Co3CrTi2Sb3 (Imm2) by PBEsol → density 7.83 g/cm³, energy above competing phases 85 meV/atom, states at Fermi level 0.36 per eV per atom
Cu2NaRb9O6 (C2/m) by r2SCAN → density 3.93 g/cm³, energy above competing phases 42 meV/atom, cohesive energy 2.91 eV/atom
CuNdSi (P63/mmc) by r2SCAN → density 6.43 g/cm³, energy above competing phases -43 meV/atom, states at Fermi level 0.43 per eV per atom
IrInO4 (P21/c) by r2SCAN → density 8.74 g/cm³, energy above competing phases 24 meV/atom, cohesive energy 4.70 eV/atom, states at Fermi level 0.16 per eV per atom
Ba3SbTe (P3m1) by vdW-DF3-opt2 → density 4.25 g/cm³, energy above competing phases 183 meV/atom, states at Fermi level 0.53 per eV per atom
Sc2BaTe4 (P2/m) by r2SCAN → density 4.85 g/cm³, energy above competing phases 44 meV/atom, cohesive energy 4.35 eV/atom
PdMg2O4 (P1) by r2SCAN → density 4.77 g/cm³, energy above competing phases 36 meV/atom, cohesive energy 4.61 eV/atom
Zr6ScN8 (Fm-3m) by r2SCAN → density 6.25 g/cm³, energy above competing phases 28 meV/atom, cohesive energy 6.99 eV/atom, states at Fermi level 0.16 per eV per atom
In2BaTe2 (R-3m) by optB86b-vdW → density 5.68 g/cm³, energy above competing phases 29 meV/atom
Al14Ca12O33 (P1) by r2SCAN → density 2.68 g/cm³, energy above competing phases 15 meV/atom, cohesive energy 6.16 eV/atom [observed: Al14Ca12O33 (cubic, I-43d): density 2.7 g/cm³ (single crystal)]
pyrochlore Lu2Ti2O7 (Fd-3m) by r2SCAN → density 7.41 g/cm³, cohesive energy 7.04 eV/atom [observed: density 7.29 g/cm³]
FeZnSi2N4 (P21) by r2SCAN → density 4.69 g/cm³, energy above competing phases 48 meV/atom, cohesive energy 5.16 eV/atom
La3ThTi2V2O12 (P1) by r2SCAN → density 6.94 g/cm³, energy above competing phases 48 meV/atom, cohesive energy 6.95 eV/atom
BiLiS2 (I41/amd) by r2SCAN+rVV10 → density 5.46 g/cm³, energy above competing phases 13 meV/atom, cohesive energy 3.43 eV/atom
ZnBi4O9 (P2/c) by r2SCAN → density 8.60 g/cm³, energy above competing phases 64 meV/atom, cohesive energy 3.67 eV/atom
Pd6B (C2/c) by r2SCAN+rVV10 → density 11.14 g/cm³, energy above competing phases -5 meV/atom, cohesive energy 4.91 eV/atom, states at Fermi level 0.57 per eV per atom